Simulation summary

HSE06+D3(BJ) run on C7H5BrS2 (P21, No. 4) (remark: doubtful: it includes the strain energy of another functional's geometry) finished: formation enthalpy = 0.09 eV atom⁻¹
PBEsol run on NiCu3Pd4Mn (Fmm2, No. 42) finished: distance from Pd to its farthest first-shell neighbor = 2.788 Å
PBEsol run on In4SiS3 (P2/c, No. 13) finished: incompressibility = 65 GPa
r2SCAN run on ordered Hg0.4Mg0.6Se0.8Te0.2 (Imm2, No. 44) finished: volume per atom = 28.8 A^3/atom